Simulation summary

encounter complex for gas-phase conversion of Nb(CH3)2Cl3 and Al(CH3)3 into Nb(CH3)3Cl2 and Al(CH3)2Cl by ligand exchange, S = 0 by ωB97X-D3(BJ) => scissile Nb–Cl bond distance 2.38 Å, Nb-Cl Mayer bond order (bond broken by the reaction) 0.93, scissile Al–C bond distance 1.97 Å, Al-C Mayer bond order (bond broken by the reaction) 1.04, niobium–carbon distance for the bond that the reaction forms 4.27 Å, niobium-carbon bond order from Mayer analysis for the bond that the reaction forms 0.00
metathesis reaction Nb(CH3)Cl4 + Al(CH3)3 → Nb(CH3)2Cl3 + Al(CH3)2Cl in the gas phase by ωB97X-D3(BJ) => length of the reacting Nb–Cl bond in the first reactant 2.26 Å, Nb–Cl Mayer bond order in the first reactant (reacting bond) 1.13, first reactant's Hirshfeld charge on niobium 0.75 e, length of the reacting Al–C bond in the second reactant 1.96 Å, MBO of the reacting Al–C bond in reactant 2 1.05, charge on the aluminum centre in the second reactant by Hirshfeld partitioning 0.59 e
NbH2Cl3 + H2 → NbH3Cl2 + HCl TS (protolysis, gas phase), singlet PES by ωB97X-D3(BJ) => r_Nb–Cl (breaking bond) 2.74 Å, Nb–Cl Mayer BO (bond being broken) 0.42, d(H–H) of the breaking bond 1.30 Å, MBO(H–H) for the bond being broken 0.13, length of the forming Nb–H bond 1.77 Å, MBO of the forming Nb–H bond 0.79